Calculated properties

Calculations on ScNiB$_{3}$ (space group Cmcm) with r2SCAN meta-GGA yield a formation energy of -0.60 eV per atom. Calculations on NaSn$_{6}$Ge$_{24}$MoTe$_{32}$ (space group Cm) with r2SCAN+rVV10 yield an average volume per atom of 28.2 Å3/atom.